PBEsol at r²SCAN's lattice predicts that Cl on Te's site next to a vacancy of Zn in ZnTe [F-43m] (charge -1, C3v symmetry) has a mean distance from Cl to 3 Zn neighbours (for the defect's Cl, 64-site cell, one k-point) of 2.564 Å.